2H-YCuO2 | HSE06 | computed E_g^dir 4.06 eV | computed E_g (with SOC) 3.93 eV [experimental value: YCuO2 (phase not stated): optical gap 3.5 eV]
MnSn15Te16 (Im-3m) | r²SCAN+rVV10 | mass density 6.44 g cm⁻³ | energy above the lowest-energy combination of other phases 11 meV atom⁻¹ | crystal binding energy relative to isolated atoms 3.28 eV/atom | density of states at the Fermi level 0.00 per eV per atom
gold(111) surface | r²SCAN | O adsorption energy (r2SCAN) 2.367 eV | ΔE_OOH* (r2SCAN) 4.51 eV | atomic oxygen adsorption energy minus OOH adsorption energy from the r²SCAN meta-GGA -2.14 eV
Mg2Pd5Cu (Pbam) | r²SCAN | K_0 138 GPa
rhombohedral erbium oxyfluoride | DD-r²SCANH (remark: 4f levels left out) | difference between the lowest direct and fundamental band gaps (E_dir − E_g) in DD-r2SCANH 0.00 eV
monoclinic Ca3 Mo1 O6 (P2_1/c, No. 14) | HSE06 | computed bandgap energy 3.89 eV
spiroffite-type Co2Te3O8(001) surface | r²SCAN+rVV10 | E_surf 0.60 J/m²
gamma-indium(III) selenide(0001) surface (P6_1, No. 169) | r²SCAN+rVV10 (remark: perhaps lowered by a distortion) | E_surf 0.37 J/m²
Y4GaSe3 (Pm-3m) | r²SCAN+rVV10 | K_0 80 GPa
cubic As4 Sn1 Sr4(110) surface (P-43n, No. 218) | r²SCAN+rVV10 | E_surf 0.99 J/m²
cubic In1 Ta3 (Pm-3n, No. 223) | r²SCAN+rVV10 | net magnetic moment μ 0.00 μB/atom
hexagonal In1 N2 Sc3 (P6_3/mmc, No. 194), neutral In vacancy | r²SCAN | change in net magnetic moment per vacancy 0.00 μ_B